First-principles data

| compound | symmetry | case | functional | remark | result |
|---|---|---|---|---|---|
| β-N<sub>4</sub>Si<sub>3</sub> | - | (Si<sub>N</sub>–Vac<sub>N</sub>) defect complex, charge +1, spin 1/2, on the N site with 3 Si at a mean 1.73 Å and the N site with 3 Si at a mean 1.74 Å, about C1 symmetry, nucleus: N with 3 Si at 1.74 to 1.79 Å, 4.32 Å from the atom with the most spin | DD-PBE0 on HSE06 geometries | - | ¹⁴N Fermi contact hyperfine constant 20.8 MHz; ¹⁴N dipolar HFCC A<sub>dip</sub> (A∥ = A<sub>iso</sub> + 2A_dip) 2.10 MHz; quadrupolar coupling constant C<sub>Q</sub> for nitrogen-14 -2.38 MHz; site spin magnetisation (Voronoi-cell integration) 0.042 electrons |
| wurtzite GaN | P63mc | vacancy of N, charge 0, spin 1/2, about Cs symmetry, nucleus: N with 4 Ga at 1.94 to 1.95 Å, 3.82 Å from the atom with the most spin, mean of 2 alike | HSE06 | - | ¹⁴N Fermi contact hyperfine constant 20.9 MHz; ¹⁴N dipolar HFCC A<sub>dip</sub> (A∥ = A<sub>iso</sub> + 2A_dip) 1.68 MHz; site spin magnetisation (Voronoi-cell integration) 0.039 electrons; local s-channel spin population (PAW-sphere projection) 0.007 electrons; net p-electron spin within the atom's projector augmented-wave sphere 0.022 electrons |
| wurtzite AlN | P63mc | N on Al's site, charge -3, spin 1/2, about C1 symmetry, nucleus: N with 4 Al at 1.80 to 2.10 Å, 2.83 Å from the atom with the most spin | r2SCAN on HSE06 geometries | in a test radical the isotropic part was over 25% off the all-electron value | ¹⁴N Fermi contact hyperfine constant 4.85 MHz; ¹⁴N dipolar HFCC A<sub>dip</sub> (A∥ = A<sub>iso</sub> + 2A_dip) 1.22 MHz |
| Si2N2O | Cmc21 | N on O's site next to interstitial H, charge -1, spin 1/2, about Cs symmetry, nucleus: N with 3 Si at 1.71 to 1.76 Å, 1.76 Å from the atom with the most spin, mean of 2 alike | r2SCAN on HSE06 geometries | this charge is never the stable one; in a test radical the isotropic part was over 25% off the all-electron value | ¹⁴N Fermi contact hyperfine constant 32.0 MHz; ¹⁴N dipolar HFCC A<sub>dip</sub> (A∥ = A<sub>iso</sub> + 2A_dip) 0.92 MHz |